Formula  Symmetry  Method  Result
Ta₅NbMo₆  No. 71  r2SCAN  wavelength of the reflectance dip 490 nm; reflectance at the dip minimum 49 %
ScFePH  P4/nmm  r2SCAN  occupation n_1s per H atom 1.3; centre of gravity of the occupied H 1s states with respect to the Fermi energy -5.39 eV